Formula; Symmetry; Method; Result
rhombohedral cesium cerium indium chloride CsCeIn2Cl6; #146; r2SCAN+U; "average Bader volume of Cs 39.1 Å³; average Bader volume of Ce 20.7 Å³; average Bader volume of In 33.6 Å³; average Bader volume of Cl 36.6 Å³"
rhombohedral Zr-Ir-In compound Zr2Ir3In2; #166; r2SCAN; "average Bader volume of Zr 13.0 Å³; average Bader volume of Ir 23.1 Å³; average Bader volume of In 19.2 Å³"
Au4In2Ga; Cmcm; r2SCAN; "average Bader volume of Au 23.9 Å³; average Bader volume of In 19.8 Å³; average Bader volume of Ga 20.0 Å³"
triclinic C14H11CrNO2; #2; r2SCAN+rVV10; "average Bader volume of N 12.8 Å³; average Bader volume of H 6.2 Å³; average Bader volume of Cr 9.1 Å³; average Bader volume of C 10.3 Å³; average Bader volume of O 19.5 Å³"
hexagonal La-Ir-Al compound La2IrAl3; #194; r2SCAN; "average Bader volume of La 22.5 Å³; average Bader volume of Ir 35.2 Å³; average Bader volume of Al 15.6 Å³"
CuZn2; Cmcm; r2SCAN; "average Bader volume of Cu 13.0 Å³; average Bader volume of Zn 12.9 Å³"
cubic barium nickel platinum oxide Ba2NiPtO6; #225; r2SCAN+U; "average Bader volume of Ba 20.8 Å³; average Bader volume of Ni 8.5 Å³; average Bader volume of Pt 10.9 Å³; average Bader volume of O 11.7 Å³"
rhombohedral rubidium lithium silver fluoride Rb2LiAg3F12; #148; r2SCAN; "average Bader volume of Rb 26.0 Å³; average Bader volume of Li 3.0 Å³; average Bader volume of Ag 13.8 Å³; average Bader volume of F 14.7 Å³"